Calculated properties

PBE gives an ultrathin sheet of Hf3Se8Ti (uniaxial ΔL/L0 = -0.5% along the in-plane direction orthogonal to a shortest lattice vector) a mean distance to the nearest neighbour of 2.635 Å, a height between the outermost atoms of 3.203 Å, a shortest distance from Hf to its first shell of neighbours of 2.680 Å, a longest distance from Hf to its first shell of neighbours of 2.684 Å and a transverse strain in the plane of 0.094 %. PBE predicts that K2AgFeF6 (space group Fm-3m) (+2% uniaxial strain along [111], other dimensions held) (remark: not the ground state) has a mean distance to the nearest neighbour of 2.241 Å, a shortest distance from Ag to its first shell of neighbours of 2.422 Å and a longest distance from Ag to its first shell of neighbours of 2.422 Å. PBE gives cesium manganese triiodide (CsMnI3) (space group P6_3/mmc, #194) (strained +1.2% in shear between [1-100] and [0001]) a mean distance to the nearest neighbour of 3.163 Å, a shortest distance from Cs to its first shell of neighbours of 4.185 Å and a longest distance from Cs to its first shell of neighbours of 4.338 Å. PBEsol gives Al2InN6Sc3 (space group P3m1, #156) (lattice fixed to that of InGa3Al2N6) a mean distance to the nearest neighbour of 1.932 Å and a mean distance from the Sc site to its 4 nearest neighbours of 1.993 Å. PBE predicts that AsCu6S8Sb (space group Pm, #6) (under biaxial strain of +2.4% in the (100) plane, other dimensions fixed) has a mean distance to the nearest neighbour of 2.342 Å, a shortest distance from Cu to its first shell of neighbours of 2.321 Å and a longest distance from Cu to its first shell of neighbours of 2.379 Å. PBE gives O6Pb2SnTi (space group Pmm2, #25) (lattice fixed to that of Ba2TiSnO6) a mean distance to the nearest neighbour of 2.076 Å and a mean distance from the Pb site to its 12 nearest neighbours of 2.951 Å. r2SCAN gives AuBiInPd (space group F-43m, #216) (lattice fixed to that of InAuPdSn) a mean distance to the nearest neighbour of 2.965 Å and a mean distance from the Bi site to its 8 nearest neighbours of 2.965 Å. PBE predicts that indium metal (In) (space group Im-3m, #229) has a mean distance to the nearest neighbour of 3.292 Å, a lattice constant a of 3.802 Å and a mean distance from the In site to its 8 nearest neighbours of 3.292 Å. PBEsol predicts that Au5Ca (space group P6/mmm, #191) (lattice fixed to that of BaAu5) has a mean distance to the nearest neighbour of 2.885 Å and a mean distance from the Ca site to its 18 nearest neighbours of 3.530 Å. PBE gives SbSe3Y (space group Immm, #71) (lattice fixed to that of BiSbSe3) a mean distance to the nearest neighbour of 2.834 Å and a mean distance from the Y site to its 6 nearest neighbours of 2.930 Å. LDA predicts that Al2B3N2P3 (space group Cm, #8) (uniaxial ε_[010] = +3%, ε⊥ = 0) has a mean distance to the nearest neighbour of 1.774 Å, a shortest distance from N to its first shell of neighbours of 1.497 Å and a longest distance from N to its first shell of neighbours of 1.922 Å. rev-vdW-DF2 predicts that Mo4SSeTe6 (space group P3m1, #156) (uniaxial ε_[11-20] = +2.25%, ε⊥ = 0) has a mean distance to the nearest neighbour of 2.651 Å, a shortest distance from Se to its first shell of neighbours of 2.566 Å and a longest distance from Se to its first shell of neighbours of 2.582 Å. r2SCAN predicts that ZnCdGaSc3O8 (space group R3m) (on the lattice of ZnCdGaAl3O8) has a mean distance to the nearest neighbour of 1.926 Å and a mean distance from the Sc site to its 6 nearest neighbours of 2.010 Å. PBE predicts that BaYAgCuO5 (space group P4mm) (+1% biaxial strain in the (001) plane, other dimensions held) has a mean distance to the nearest neighbour of 2.174 Å, a shortest distance from Y to its first shell of neighbours of 2.436 Å and a longest distance from Y to its first shell of neighbours of 2.448 Å. r2SCAN gives Mo3W (space group P2/m, #10) (uniaxial ε_[001] = +2.4%, ε⊥ = 0) a mean distance to the nearest neighbour of 2.737 Å, a shortest distance from W to its first shell of neighbours of 2.737 Å and a longest distance from W to its first shell of neighbours of 2.784 Å. PBEsol predicts that CsCl-type thallium monochloride (lattice fixed to that of TlBr) has a mean distance to the nearest neighbour of 3.385 Å and a mean distance from the Cl site to its 8 nearest neighbours of 3.385 Å. PBE predicts that Mg3O5Zn2 (space group C2/m, #12) (under biaxial strain of +1.6% in the (001) plane, other dimensions fixed) has a mean distance to the nearest neighbour of 2.139 Å, a shortest distance from Mg to its first shell of neighbours of 2.118 Å and a longest distance from Mg to its first shell of neighbours of 2.170 Å. PBEsol gives cadmium pyrotantalate (Cd2Ta2O7) (space group Fd-3m, #227) (strained +4.5% in shear between [001] and [110]) a mean distance to the nearest neighbour of 2.037 Å, a shortest distance from Cd to its first shell of neighbours of 2.214 Å and a longest distance from Cd to its first shell of neighbours of 2.288 Å. PBE predicts that alpha-molybdenum diboride (lattice fixed to that of TaB2) has a mean distance to the nearest neighbour of 2.007 Å and a mean distance from the Mo site to its 12 nearest neighbours of 2.444 Å. PBE predicts that AlCuIn (space group Amm2, #38) (uniaxial ε_[100] = +1.5%, ε⊥ = 0) has a mean distance to the nearest neighbour of 2.677 Å, a shortest distance from Cu to its first shell of neighbours of 2.569 Å and a longest distance from Cu to its first shell of neighbours of 2.846 Å. PBEsol gives Ga3N6Sc2Y (space group Cm, #8) (lattice fixed to that of YSc2In3N6) a mean distance to the nearest neighbour of 2.075 Å and a mean distance from the Ga site to its 6 nearest neighbours of 2.321 Å. PBE gives YNi2B2C (space group I4/mmm) (+2% biaxial strain in the (001) plane, other dimensions held) a mean distance to the nearest neighbour of 1.883 Å, a shortest distance from Y to its first shell of neighbours of 2.556 Å and a longest distance from Y to its first shell of neighbours of 2.556 Å. r2SCAN gives SnSi5C6 (space group Cm) (-3.6% biaxial strain in the (001) plane, other dimensions held) a mean distance to the nearest neighbour of 1.858 Å, a shortest distance from Sn to its first shell of neighbours of 2.028 Å and a longest distance from Sn to its first shell of neighbours of 2.091 Å. PBEsol predicts that an ultrathin sheet of lead(II) selenite (PbSeO3) (+0.75% in-plane biaxial strain) has a mean distance to the nearest neighbour of 1.831 Å, a height between the outermost atoms of 2.564 Å, a shortest distance from Se to its first shell of neighbours of 1.678 Å and a longest distance from Se to its first shell of neighbours of 1.746 Å.